Calculated properties

| Formula | Space group | Case | Theory | Result |
|---|---|---|---|---|
| TlCrSi2O6 | C222 | - | PBE+U | lattice constant a 5.567 angstrom; unit-cell parameter b 10.28 angstrom; lattice parameter c 5.589 angstrom |
| Hf2ZrGeO8 | P2/m | - | DFT (r2SCAN) | calculated E_g^dir 3.219 eV |
| trigonal In₅GaSe₅S | P3m1, no. 156 | - | PBE+D3(BJ) | incompressibility 29 GPa |
| SrCaNb2O6 | P4/mmm | - | DFT-PBEsol | mean atomic volume 13 Å^3/atom |
| B3 beryllium sulphide | - | - | PBE+SOC | directionally averaged hole effective mass (harmonic mean) 0.462 mₑ |
| tetragonal InNa₂AgO₂ | I4mm, no. 107 | - | MACE-MPA-0+D3(BJ) (machine-learned potential) | frequency of the lowest Γ-point optical mode (negative values denote imaginary frequencies) 42.27 cm-1 |
| trigonal GaY₂BN₄ | P3m1, no. 156 | - | DFT-PBEsol | CBM effective mass 0.21 mₑ |
| wurtzite indium(III) phosphide | - | +2% strain applied along the [0001] axis | DFT (r2SCAN) | average transverse strain -0.414 % |